DFT results

Crystal & Functional & Remark & ΔE$_{elec}$ of reaction [eV] & Reaction free energy ΔG(T = 200 °C, p$_{i}$ = 1 bar for each gas) [eV] & Reaction free energy ΔG(T = 300 °C, p$_{i}$ = 1 bar for each gas) [eV] & Reaction free energy ΔG(T = 400 °C, p$_{i}$ = 1 bar for each gas) [eV] \\
\hline
WCl$_{6}$(g) + 3 H$_{2}$O(g) -> W(s) + 3/2 O$_{2}$(g) + 6 HCl(g) & r2SCAN+rVV10//rev-vdW-DF2 & this method missed its lab check, putting depositions too far uphill & 8.60 & 5.72 & 5.24 & 4.75 \\